Relaxed structures from a DFT study of OH adsorbed on Si-terminated NiSi2(111) precovered with 10.4 O per nm²

They can include metastable forms and reference structures, such as a clean host or a free molecule. Learned potentials proposed many of the starting structures, and made any amorphous part.

A slab (Ni36O12Si72), relaxed in rev-vdW-DF2 with the first 54 atoms held:
120
Lattice="11.5344 0 0 -5.7672 9.9891 0 0 0 27.5" pbc="T T F"
Si 0 2.22 6
Si 3.845 2.22 6
Si 7.69 2.22 6
Si -1.922 5.55 6
Si 1.922 5.55 6
Si 5.767 5.55 6
Si -3.845 8.879 6
Si 0 8.879 6
Si 3.845 8.879 6
Ni 1.922 1.11 6.785
Ni 5.767 1.11 6.785
Ni 9.612 1.11 6.785
Ni 0 4.44 6.785
Ni 3.845 4.44 6.785
Ni 7.69 4.44 6.785
Ni -1.922 7.769 6.785
Ni 1.922 7.769 6.785
Ni 5.767 7.769 6.785
Si 0 0 7.57
Si 3.845 0 7.57
Si 7.69 0 7.57
Si -1.922 3.33 7.57
Si 1.922 3.33 7.57
Si 5.767 3.33 7.57
Si -3.845 6.659 7.57
Si 0 6.659 7.57
Si 3.845 6.659 7.57
Si 1.922 1.11 9.139
Si 5.767 1.11 9.139
Si 9.612 1.11 9.139
Si 0 4.44 9.139
Si 3.845 4.44 9.139
Si 7.69 4.44 9.139
Si -1.922 7.769 9.139
Si 1.922 7.769 9.139
Si 5.767 7.769 9.139
Ni 0 0 9.924
Ni 3.845 0 9.924
Ni 7.69 0 9.924
Ni -1.922 3.33 9.924
Ni 1.922 3.33 9.924
Ni 5.767 3.33 9.924
Ni -3.845 6.659 9.924
Ni 0 6.659 9.924
Ni 3.845 6.659 9.924
Si 0 2.22 10.709
Si 3.845 2.22 10.709
Si 7.69 2.22 10.709
Si -1.922 5.55 10.709
Si 1.922 5.55 10.709
Si 5.767 5.55 10.709
Si -3.845 8.879 10.709
Si 0 8.879 10.709
Si 3.845 8.879 10.709
Si 3.849 0.016 12.266
Si -1.894 3.339 12.285
Si 5.768 3.302 12.269
Si 1.911 3.38 12.283
Si -3.809 6.615 12.316
Si 3.875 6.619 12.297
Si 0.008 6.651 12.259
Si -5.725 9.974 12.296
Si 1.951 9.971 12.268
Ni 7.717 2.216 13.034
Ni 3.873 8.85 13.035
Ni -3.782 8.865 13.031
Ni 0.004 8.86 12.997
Ni 0.02 2.226 13.053
Ni 3.799 2.248 13.06
Ni -1.87 5.534 13.122
Ni 5.801 5.457 13.07
Ni 1.912 5.602 13.1
Si 5.774 1.101 13.729
Si 9.658 1.087 13.832
Si 5.813 7.699 13.781
Si 1.907 1.093 13.944
Si -1.881 7.772 13.937
Si 7.74 4.402 13.965
Si 3.829 4.493 13.955
Si 1.928 7.835 13.986
Si 0.053 4.427 14.053
Si -0.004 8.912 15.349
Si 7.837 2.142 15.374
Si 3.77 2.314 15.382
Si 3.92 8.765 15.39
Si -3.886 8.886 15.401
Si 0.076 2.255 15.461
Si -1.797 5.634 15.472
Si 1.902 5.724 15.49
Si 5.918 5.306 15.628
Ni 5.749 1.163 15.915
Ni 9.828 0.931 16.037
Ni 5.907 7.558 16.019
Ni 7.985 4.345 16.231
Ni 3.729 4.69 16.229
Ni 1.971 1.161 16.273
Ni -1.967 7.858 16.281
Ni 0.007 4.54 16.425
Ni 1.902 8.019 16.364
Si 3.849 0.049 16.837
O 5.643 4.089 16.896
Si 9.714 3.114 16.975
Si -3.804 6.671 17.035
Si 0.119 6.756 17.22
Si 5.538 9.492 17.338
Si 4.084 7.338 17.45
Si 2.487 3.115 17.51
Si 7.707 1.152 17.777
Si 5.291 2.568 17.758
O 1.875 9.561 17.793
O 0.972 0.418 17.873
O 4.903 0.784 17.881
O 3.65 5.873 17.877
O 9.261 1.816 18.02
O 1.178 3.9 17.951
O 7.965 5.401 17.98
O -1.06 7.463 18.042
O 4.618 8.581 18.439
O 6.738 2.279 18.537
O 3.848 3.006 18.477

A slab (Ni36O12Si72), relaxed in rev-vdW-DF2 with the first 54 atoms held:
120
Lattice="11.5344 0 0 -5.7672 9.9891 0 0 0 27.5" pbc="T T F"
Si 0 2.22 6
Si 3.845 2.22 6
Si 7.69 2.22 6
Si -1.922 5.55 6
Si 1.922 5.55 6
Si 5.767 5.55 6
Si -3.845 8.879 6
Si 0 8.879 6
Si 3.845 8.879 6
Ni 1.922 1.11 6.785
Ni 5.767 1.11 6.785
Ni 9.612 1.11 6.785
Ni 0 4.44 6.785
Ni 3.845 4.44 6.785
Ni 7.69 4.44 6.785
Ni -1.922 7.769 6.785
Ni 1.922 7.769 6.785
Ni 5.767 7.769 6.785
Si 0 0 7.57
Si 3.845 0 7.57
Si 7.69 0 7.57
Si -1.922 3.33 7.57
Si 1.922 3.33 7.57
Si 5.767 3.33 7.57
Si -3.845 6.659 7.57
Si 0 6.659 7.57
Si 3.845 6.659 7.57
Si 1.922 1.11 9.139
Si 5.767 1.11 9.139
Si 9.612 1.11 9.139
Si 0 4.44 9.139
Si 3.845 4.44 9.139
Si 7.69 4.44 9.139
Si -1.922 7.769 9.139
Si 1.922 7.769 9.139
Si 5.767 7.769 9.139
Ni 0 0 9.924
Ni 3.845 0 9.924
Ni 7.69 0 9.924
Ni -1.922 3.33 9.924
Ni 1.922 3.33 9.924
Ni 5.767 3.33 9.924
Ni -3.845 6.659 9.924
Ni 0 6.659 9.924
Ni 3.845 6.659 9.924
Si 0 2.22 10.709
Si 3.845 2.22 10.709
Si 7.69 2.22 10.709
Si -1.922 5.55 10.709
Si 1.922 5.55 10.709
Si 5.767 5.55 10.709
Si -3.845 8.879 10.709
Si 0 8.879 10.709
Si 3.845 8.879 10.709
Si 0.014 0.001 12.28
Si 5.792 3.311 12.274
Si 9.593 3.3 12.28
Si 1.916 3.37 12.326
Si -3.775 6.623 12.262
Si 0.024 6.619 12.272
Si 3.854 6.677 12.271
Si -1.891 9.985 12.3
Si 1.935 9.966 12.279
Ni -0.026 2.238 13.03
Ni 5.847 5.545 12.961
Ni -3.841 8.843 12.988
Ni 0.043 8.827 13.027
Ni 3.859 2.232 13.094
Ni 7.663 2.183 13.116
Ni -1.874 5.484 13.104
Ni 3.857 8.881 13.052
Ni 1.928 5.596 13.187
Si 1.901 1.075 13.762
Si 3.93 4.514 13.757
Si -1.91 7.744 13.795
Si 5.756 1.017 13.917
Si 9.632 1.1 13.877
Si 5.768 7.737 13.864
Si 7.725 4.401 13.961
Si 0.038 4.445 14.084
Si 1.925 7.837 14.105
Si 6.005 5.533 15.327
Si -3.898 8.807 15.323
Si -0.073 2.297 15.422
Si 4.141 2.648 15.373
Si 3.848 8.828 15.432
Si 7.687 2.083 15.461
Si -1.933 5.464 15.538
Si -0.052 8.823 15.461
Si 1.719 5.779 15.666
Ni 1.71 1.003 15.928
Ni 3.881 5.244 15.851
Ni -2 7.671 16.012
Ni 9.789 1.023 16.113
Ni 5.437 1.012 16.153
Ni 5.807 7.634 16.172
Ni 7.639 4.26 16.296
O 2.766 2.613 16.35
Ni -0.041 4.43 16.519
Ni 1.836 7.956 16.543
Si 9.558 3.228 17.083
Si -0.196 6.751 17.127
Si 5.719 3.211 17.335
Si 5.684 9.757 17.259
Si 2.792 3.969 17.388
Si -3.842 6.945 17.385
O 4.193 0.365 17.662
Si -2.914 9.52 17.657
Si 7.622 1.137 17.768
O 1.381 0.374 17.92
O 7.742 5.436 17.93
Si 4.364 7.681 17.857
O 1.72 9.56 17.864
O 1.349 4.089 18.028
O 9.112 1.906 18.109
O 4.323 3.811 18.11
O 2.977 6.964 18.078
O 6.465 2.155 18.413
O -3.249 8.107 18.466
O 4.802 9.114 18.571

A slab (HNi36O13Si72), relaxed in rev-vdW-DF2 with the first 54 atoms held:
122
Lattice="11.5344 0 0 -5.7672 9.9891 0 0 0 27.5" pbc="T T F"
Si 0 2.22 6
Si 3.845 2.22 6
Si 7.69 2.22 6
Si -1.922 5.55 6
Si 1.922 5.55 6
Si 5.767 5.55 6
Si -3.845 8.879 6
Si 0 8.879 6
Si 3.845 8.879 6
Ni 1.922 1.11 6.785
Ni 5.767 1.11 6.785
Ni 9.612 1.11 6.785
Ni 0 4.44 6.785
Ni 3.845 4.44 6.785
Ni 7.69 4.44 6.785
Ni -1.922 7.769 6.785
Ni 1.922 7.769 6.785
Ni 5.767 7.769 6.785
Si 0 0 7.57
Si 3.845 0 7.57
Si 7.69 0 7.57
Si -1.922 3.33 7.57
Si 1.922 3.33 7.57
Si 5.767 3.33 7.57
Si -3.845 6.659 7.57
Si 0 6.659 7.57
Si 3.845 6.659 7.57
Si 1.922 1.11 9.139
Si 5.767 1.11 9.139
Si 9.612 1.11 9.139
Si 0 4.44 9.139
Si 3.845 4.44 9.139
Si 7.69 4.44 9.139
Si -1.922 7.769 9.139
Si 1.922 7.769 9.139
Si 5.767 7.769 9.139
Ni 0 0 9.924
Ni 3.845 0 9.924
Ni 7.69 0 9.924
Ni -1.922 3.33 9.924
Ni 1.922 3.33 9.924
Ni 5.767 3.33 9.924
Ni -3.845 6.659 9.924
Ni 0 6.659 9.924
Ni 3.845 6.659 9.924
Si 0 2.22 10.709
Si 3.845 2.22 10.709
Si 7.69 2.22 10.709
Si -1.922 5.55 10.709
Si 1.922 5.55 10.709
Si 5.767 5.55 10.709
Si -3.845 8.879 10.709
Si 0 8.879 10.709
Si 3.845 8.879 10.709
Si -1.868 3.348 12.273
Si 1.925 3.32 12.277
Si 5.778 3.288 12.287
Si -3.772 6.628 12.3
Si 0.027 6.676 12.329
Si 3.803 6.656 12.307
Si 5.77 9.945 12.275
Si -1.89 9.95 12.286
Si 1.923 9.982 12.299
Ni 0.024 2.177 13.04
Ni 3.84 2.192 13.011
Ni 7.747 2.258 12.988
Ni 5.778 5.533 12.995
Ni -3.825 8.829 12.996
Ni 0.021 8.893 13.037
Ni -1.864 5.53 13.128
Ni 1.915 5.513 13.096
Ni 3.824 8.862 13.053
Si 1.965 1.033 13.847
Si 9.617 1.081 13.845
Si 3.868 4.424 13.847
Si 5.759 7.756 13.824
Si 5.831 1.081 13.936
Si 7.685 4.47 13.947
Si 0.028 4.393 14.022
Si -1.811 7.792 14.039
Si 1.829 7.763 14.062
Si 3.938 2.183 15.316
Si 7.798 2.308 15.306
Si 5.72 5.558 15.34
Si -3.816 8.813 15.34
Si 0.103 2.143 15.375
Si -1.934 5.518 15.534
Si 3.67 8.862 15.479
Si 1.906 5.461 15.565
Ni 5.723 7.825 16.01
Ni 2.077 1.032 16.095
Ni 9.716 1.135 16.073
Ni 3.866 4.337 16.097
Ni 5.952 1.486 16.202
Ni -0.097 4.231 16.34
Ni 7.555 4.52 16.331
Ni -2.081 7.59 16.295
Ni 1.852 7.686 16.344
Si -5.728 9.958 16.761
Si 9.387 3.311 16.998
Si -0.047 6.6 17.004
Si 0.549 9.377 17.346
Si 4.076 0.889 17.396
Si 2.412 2.957 17.399
Si 4.456 6.214 17.595
O 1.107 0.472 17.848
O 1.105 3.725 17.916
O 3.11 6.994 17.853
O 5.888 7.081 17.927
O -1.113 9.391 17.865
O 8.917 2.016 18.036
Si 7.43 6.318 18.039
O -2.89 7.314 18.016
Si 7.274 1.568 18.101
O 4.791 4.701 18.28
O 3.421 2.046 18.423
Si 6.403 4.174 18.393
O -0.073 6.211 18.598
O 7.185 0.023 18.66
H 0.473 5.424 18.827
O 6.545 2.694 19.074
O 7.159 5.315 19.337

A slab (Ni36O12Si72), relaxed in rev-vdW-DF2 with the first 54 atoms held:
120
Lattice="11.5344 0 0 -5.7672 9.9891 0 0 0 27.5" pbc="T T F"
Si 0 2.22 6
Si 3.845 2.22 6
Si 7.69 2.22 6
Si -1.922 5.55 6
Si 1.922 5.55 6
Si 5.767 5.55 6
Si -3.845 8.879 6
Si 0 8.879 6
Si 3.845 8.879 6
Ni 1.922 1.11 6.785
Ni 5.767 1.11 6.785
Ni 9.612 1.11 6.785
Ni 0 4.44 6.785
Ni 3.845 4.44 6.785
Ni 7.69 4.44 6.785
Ni -1.922 7.769 6.785
Ni 1.922 7.769 6.785
Ni 5.767 7.769 6.785
Si 0 0 7.57
Si 3.845 0 7.57
Si 7.69 0 7.57
Si -1.922 3.33 7.57
Si 1.922 3.33 7.57
Si 5.767 3.33 7.57
Si -3.845 6.659 7.57
Si 0 6.659 7.57
Si 3.845 6.659 7.57
Si 1.922 1.11 9.139
Si 5.767 1.11 9.139
Si 9.612 1.11 9.139
Si 0 4.44 9.139
Si 3.845 4.44 9.139
Si 7.69 4.44 9.139
Si -1.922 7.769 9.139
Si 1.922 7.769 9.139
Si 5.767 7.769 9.139
Ni 0 0 9.924
Ni 3.845 0 9.924
Ni 7.69 0 9.924
Ni -1.922 3.33 9.924
Ni 1.922 3.33 9.924
Ni 5.767 3.33 9.924
Ni -3.845 6.659 9.924
Ni 0 6.659 9.924
Ni 3.845 6.659 9.924
Si 0 2.22 10.709
Si 3.845 2.22 10.709
Si 7.69 2.22 10.709
Si -1.922 5.55 10.709
Si 1.922 5.55 10.709
Si 5.767 5.55 10.709
Si -3.845 8.879 10.709
Si 0 8.879 10.709
Si 3.845 8.879 10.709
Si -1.872 3.347 12.27
Si 1.93 3.317 12.277
Si 5.779 3.285 12.284
Si -3.779 6.632 12.298
Si 0.027 6.667 12.324
Si 3.803 6.658 12.306
Si -1.885 9.949 12.284
Si 1.922 9.978 12.296
Si 5.768 9.955 12.284
Ni 3.848 2.186 13.011
Ni 7.743 2.252 12.989
Ni 5.779 5.533 12.992
Ni -3.825 8.838 12.991
Ni 0.023 8.88 13.039
Ni 0.023 2.193 13.055
Ni -1.875 5.528 13.125
Ni 1.922 5.51 13.103
Ni 3.822 8.864 13.063
Si 1.963 1.041 13.846
Si 3.883 4.413 13.839
Si 5.766 7.759 13.814
Si 5.835 1.067 13.943
Si 9.62 1.089 13.852
Si 7.676 4.458 13.933
Si 0.027 4.406 14.049
Si -1.815 7.794 14.034
Si 1.82 7.762 14.099
Si 3.955 2.184 15.316
Si 7.805 2.308 15.31
Si 5.729 5.563 15.335
Si -3.815 8.826 15.333
Si 0.101 2.196 15.412
Si -1.991 5.511 15.508
Si 1.95 5.458 15.55
Si 3.678 8.879 15.489
Ni 5.73 7.835 15.999
Ni 2.082 1.041 16.09
Ni 9.722 1.151 16.081
Ni 3.883 4.339 16.093
Ni 5.964 1.473 16.209
Ni 7.555 4.512 16.333
Ni -2.079 7.592 16.296
Ni -0.101 4.325 16.436
Ni 1.868 7.673 16.423
Si -0.053 6.628 16.76
Si -5.725 9.968 16.763
Si 9.396 3.319 17.022
Si 4.076 0.883 17.393
Si 2.43 2.958 17.397
Si 0.549 9.388 17.366
Si 4.474 6.219 17.582
O 1.121 0.461 17.847
O 1.11 3.704 17.897
O 3.155 7.04 17.856
O 5.91 7.08 17.917
O -1.112 9.387 17.875
Si 7.44 6.305 18.033
O -2.867 7.287 18.027
Si 7.277 1.57 18.115
O 8.916 2.025 18.056
O 4.793 4.71 18.284
O 3.435 2.045 18.422
Si 6.4 4.171 18.396
O 7.183 0.028 18.683
O 6.535 2.693 19.081
O 7.166 5.309 19.336
